reduced-density amorphous InGaZnO4 (ρ = 5.24 g cm⁻³), Ga atom (with a share of the trapped electrons; neighbours O at 1.86, 1.88 and 1.90 Å; nearest metal In at 2.64 Å; 2.19 Å from the defect) at an O vacancy holding one H (charge -1; as H on metal; the missing O was bonded to 2 Ga and 1 Zn; nearest metals Ga at 2.0 Å, Ga at 2.2 Å, In at 2.6 Å, Zn at 2.6 Å and Ga at 3.3 Å) by r2SCAN ΔSCF (remark: not checked against measurements; a learned potential made the glass; it may ionize in a larger cell; metals trap two of the electrons, and in HSE06 such forms are almost never as stable as charge +1; without the cell's charged background, about 0.2 eV higher per unit of positive charge) => Ga 2p core-level shift (CLS) from the mean Ga binding energy in the pristine film -0.47 eV
elemental silicon, defect pair of a monovacancy and oxygen in an interstitial position (V_Si–O_i), lowest-energy structure taken separately for each charge by DD-r2SCAN => lowest eigenvalue of the elastic dipole tensor in charge state 0 (positive for lattice expansion) -15.1 eV, second-largest principal component of the elastic dipole tensor for charge state 0 (positive if the defect expands the lattice) -14.9 eV, highest principal component of the elastic dipole tensor, P_max (charge state 0, positive for expansion of the host) 3.7 eV
breakdown of CHCCHCO already adsorbed on rhodium (111) into CHCCH* and CO* by RPBE//rev-vdW-DF2 => transition-state energy relative to the adsorbed reactant 0.49 eV, transition-state energy relative to the gas-phase reactant -2.11 eV
elementary step Al(N(CH3)3)(ads) → Al(ads) + N(CH3)3(ads) on the mixed Al/Sc-terminated Al3Sc(111) surface by r2SCAN+rVV10//rev-vdW-DF2 (remark: this method puts whole depositions too far uphill) => energy change of the surface reaction, each species adsorbed on its own 0.16 eV